Formula	Symmetry	System	Theory	Remark	Result	experimental value
Sn2MgPbSeS3	Cm	-	PET-OMat-S (machine-learned potential)	-	shear modulus (Hill average) 21.92 GPa; Young's modulus (Hill average) 54.61 GPa; Poisson's ratio (Hill average) 0.246; longitudinal speed of sound in a polycrystal 3.492 km/s; transverse speed of sound in a polycrystal 2.027 km/s; elastic Debye temperature 228.8 K	-
SnGa2MgN4	Pmm2	-	r2SCAN meta-GGA	-	shear modulus (Hill average) 82.39 GPa; Young's modulus (Hill average) 210.7 GPa; Poisson's ratio (Hill average) 0.279; longitudinal speed of sound in a polycrystal 6.961 km/s; transverse speed of sound in a polycrystal 3.857 km/s	-
Sc3In3Sb2S4	P-1	-	PET-OMat-S (machine-learned potential)	-	shear modulus (Hill average) 21.60 GPa; Young's modulus (Hill average) 55.25 GPa; Poisson's ratio (Hill average) 0.279; longitudinal speed of sound in a polycrystal 3.860 km/s; transverse speed of sound in a polycrystal 2.137 km/s; elastic Debye temperature 242.7 K	-
RhTeBr	P3m1	-	DFT-LDA	-	shear modulus (Hill average) 17.54 GPa; Young's modulus (Hill average) 45.31 GPa; elastic constant C11 104.3 GPa; elastic constant C12 39.08 GPa; elastic constant C13 23.61 GPa	-
Sr2Pd2Ag	Immm	-	PET-OMAD-S (machine-learned potential)	-	shear modulus (Hill average) 23.78 GPa; Young's modulus (Hill average) 62.88 GPa; Poisson's ratio (Hill average) 0.322; longitudinal speed of sound in a polycrystal 3.598 km/s; transverse speed of sound in a polycrystal 1.843 km/s; elastic Debye temperature 214.5 K	-
Hg2ZnTe3	I4/mmm	-	MACE-MPA-0 (machine-learned potential)	-	shear modulus (Hill average) 14.54 GPa; Young's modulus (Hill average) 39.11 GPa; elastic constant C11 64.30 GPa; elastic constant C12 36.05 GPa; elastic constant C13 29.62 GPa; elastic constant C33 59.75 GPa	-
ZrSi2	P6422	on the lattice of TaSi2	PET-OMat-S (machine-learned potential)	-	shear modulus (Hill average) 102.2 GPa; Young's modulus (Hill average) 262.4 GPa; elastic constant C11 349.1 GPa; elastic constant C12 116.3 GPa; elastic constant C13 115.0 GPa; elastic constant C33 433.9 GPa	unstrained ZrSi2 (orthorhombic, Cmcm): Young's modulus = 234.8 GPa
BiIn2Cu	R3m	-	SevenNet-0 (machine-learned potential)	-	shear modulus (Hill average) 6.46 GPa; Young's modulus (Hill average) 18.54 GPa; elastic constant C11 55.49 GPa; elastic constant C12 43.47 GPa; elastic constant C13 44.09 GPa; elastic constant C33 54.76 GPa	-
SiSe2	C2/m	-	SOGGA	-	shear modulus (Hill average) 32.84 GPa; Young's modulus (Hill average) 83.66 GPa; Poisson's ratio (Hill average) 0.274; longitudinal speed of sound in a polycrystal 4.524 km/s; transverse speed of sound in a polycrystal 2.524 km/s; elastic Debye temperature 308.4 K	-
ordered Sr0.5Ca0.5CoIn4	Pmm2	-	PET-OMat-S (machine-learned potential)	-	shear modulus (Hill average) 27.41 GPa; Young's modulus (Hill average) 70.19 GPa; Poisson's ratio (Hill average) 0.280; longitudinal speed of sound in a polycrystal 3.615 km/s; transverse speed of sound in a polycrystal 1.998 km/s; elastic Debye temperature 231.5 K	-
BiNi3	I4/mmm	-	PET-OMat-S (machine-learned potential)	-	shear modulus (Hill average) 35.13 GPa; Young's modulus (Hill average) 97.46 GPa; elastic constant C11 181.9 GPa; elastic constant C12 127.9 GPa; elastic constant C13 127.4 GPa; elastic constant C33 168.1 GPa	-
Bi2GeN	P63/mmc	-	MACE-MPA-0 (machine-learned potential)	-	shear modulus (Hill average) 17.97 GPa; Young's modulus (Hill average) 50.12 GPa; elastic constant C11 100.6 GPa; elastic constant C12 79.21 GPa; elastic constant C13 61.46 GPa; elastic constant C33 106.4 GPa	-
Ba4Zr3O10	I4/mmm	-	rigid-ion Morse (force field)	-	shear modulus (Hill average) 73.86 GPa; Young's modulus (Hill average) 188.8 GPa; elastic constant C11 324.0 GPa; elastic constant C12 68.06 GPa; elastic constant C13 60.59 GPa; elastic constant C33 258.7 GPa	-
Mo2W3Ta2	R-3m	-	EAM (force field)	-	shear modulus (Hill average) 116.6 GPa; Young's modulus (Hill average) 303.8 GPa; elastic constant C11 416.6 GPa; elastic constant C12 181.5 GPa; elastic constant C13 173.5 GPa; elastic constant C33 419.9 GPa	-
BiHgBaNa	F-43m	-	DFT (PBEsol)	-	shear modulus (Hill average) 11.45 GPa; Young's modulus (Hill average) 30.20 GPa; elastic constant C11 46.28 GPa; elastic constant C12 18.39 GPa; elastic constant C44 10.04 GPa	-
CuLaF6	R-3m	-	SevenNet-l3i5+D3(BJ) (machine-learned potential)	-	shear modulus (Hill average) 9.81 GPa; Young's modulus (Hill average) 28.52 GPa; elastic constant C11 112.0 GPa; elastic constant C12 108.9 GPa; elastic constant C13 73.05 GPa; elastic constant C33 189.9 GPa	-
ordered In0.4Al0.6As0.2P0.8	R3m	-	PET-MAD-S 1.6 (machine-learned potential)	-	shear modulus (Hill average) 37.05 GPa; Young's modulus (Hill average) 94.60 GPa; elastic constant C11 125.2 GPa; elastic constant C12 45.79 GPa; elastic constant C13 37.80 GPa; elastic constant C33 142.1 GPa	-
CoRh2Ge	I4/mmm	-	SevenNet-l3i5 (machine-learned potential)	-	shear modulus (Hill average) 53.01 GPa; Young's modulus (Hill average) 147.2 GPa; elastic constant C11 270.1 GPa; elastic constant C12 171.2 GPa; elastic constant C13 211.1 GPa; elastic constant C33 254.2 GPa	-
GaCu3	Pm-3m	-	MACE-MPA-0 (machine-learned potential)	-	shear modulus (Hill average) 41.48 GPa; Young's modulus (Hill average) 111.9 GPa; elastic constant C11 150.2 GPa; elastic constant C12 110.0 GPa; elastic constant C44 67.09 GPa; Poisson's ratio (Hill average) 0.349	-
WCo2Cu	I4/mmm	-	MACE-MPA-0 (machine-learned potential)	-	shear modulus (Hill average) 103.4 GPa; Young's modulus (Hill average) 272.1 GPa; elastic constant C11 316.2 GPa; elastic constant C12 188.0 GPa; elastic constant C13 218.8 GPa; elastic constant C33 344.3 GPa	-
NdBiTe	P4/nmm	-	PET-OMat-S (machine-learned potential)	-	shear modulus (Hill average) 27.65 GPa; Young's modulus (Hill average) 69.83 GPa; elastic constant C11 87.13 GPa; elastic constant C12 51.26 GPa; elastic constant C13 22.17 GPa; elastic constant C33 81.33 GPa	-
PbZn4GeO8	C2/m	-	SevenNet-l3i5+D3(BJ) (machine-learned potential)	-	shear modulus (Hill average) 50.89 GPa; Young's modulus (Hill average) 136.5 GPa; Poisson's ratio (Hill average) 0.342; longitudinal speed of sound in a polycrystal 5.566 km/s; transverse speed of sound in a polycrystal 2.731 km/s; elastic Debye temperature 402.9 K	-
Mn3Si	P63/mmc	-	MACE-MPA-0 (machine-learned potential)	not the ground state	shear modulus (Hill average) 31.39 GPa; Young's modulus (Hill average) 88.18 GPa; elastic constant C11 200.3 GPa; elastic constant C12 171.8 GPa; elastic constant C13 82.11 GPa; elastic constant C33 314.4 GPa	-
Al2W3Ta2	R-3m	-	PET-OMat-S (machine-learned potential)	-	shear modulus (Hill average) 44.52 GPa; Young's modulus (Hill average) 124.2 GPa; elastic constant C11 312.2 GPa; elastic constant C12 166.7 GPa; elastic constant C13 103.0 GPa; elastic constant C33 407.9 GPa	-
CaIn2CdCl6	R3	-	DFT (PBEsol)	-	shear modulus (Hill average) 7.80 GPa; Young's modulus (Hill average) 21.33 GPa; elastic constant C11 44.55 GPa; elastic constant C12 31.86 GPa; elastic constant C13 20.49 GPa	-
P2-NaCoO2	P63/mmc	-	AM05	-	shear modulus (Hill average) 87.70 GPa; Young's modulus (Hill average) 220.5 GPa; elastic constant C11 310.7 GPa; elastic constant C12 95.54 GPa; elastic constant C13 76.59 GPa	-
Ti2HfS6	P-31m	-	rev-vdW-DF2	-	shear modulus (Hill average) 30.09 GPa; Young's modulus (Hill average) 72.65 GPa; elastic constant C11 147.1 GPa; elastic constant C12 30.06 GPa; elastic constant C13 9.64 GPa	-
RuTa15	Pm-3m	-	PET-OMAD-S (machine-learned potential)	-	shear modulus (Hill average) 38.85 GPa; Young's modulus (Hill average) 108.9 GPa; elastic constant C11 229.6 GPa; elastic constant C12 162.3 GPa; elastic constant C44 42.77 GPa; Poisson's ratio (Hill average) 0.402	-
AgSnSb	F-43m	-	vdW-DF-cx	-	shear modulus (Hill average) 6.57 GPa; Young's modulus (Hill average) 19.02 GPa; elastic constant C11 83.28 GPa; elastic constant C12 48.49 GPa; elastic constant C44 2.95 GPa; Poisson's ratio (Hill average) 0.447	-
Zr4Mg5	I4/mmm	-	MACE-MPA-0 (machine-learned potential)	-	shear modulus (Hill average) 27.72 GPa; Young's modulus (Hill average) 70.37 GPa; elastic constant C11 84.77 GPa; elastic constant C12 18.16 GPa; elastic constant C13 46.07 GPa; elastic constant C33 70.81 GPa	-
MgHgSn2As4	I-4	-	r2SCAN meta-GGA	-	shear modulus (Hill average) 25.19 GPa; Young's modulus (Hill average) 65.47 GPa; elastic constant C11 76.18 GPa; elastic constant C12 44.01 GPa; elastic constant C13 43.81 GPa; elastic constant C33 74.68 GPa	-
Fe3ZnS4	P-43m	-	MACE-MPA-0 (machine-learned potential)	not the ground state	shear modulus (Hill average) 12.15 GPa; Young's modulus (Hill average) 32.93 GPa; elastic constant C11 66.47 GPa; elastic constant C12 23.79 GPa; elastic constant C44 8.17 GPa; Poisson's ratio (Hill average) 0.356	-